## Si: silicon with 1 P added and 3 Si removed, in charge state +1, structure 4105fe
DFT (r2SCAN) results
net change in energy since the start: -1.08 eV